| compound | symmetry | case | theory | N(E) within ~0.2 eV of EF [states/eV per atom] |
|---|---|---|---|---|
| HfZrTiN3 | P3m1 | - | SCAN | 0.344 |
| Pt2AuZn3 | P4/mmm | at 4.5 GPa | DFT (r2SCAN) | 0.246 |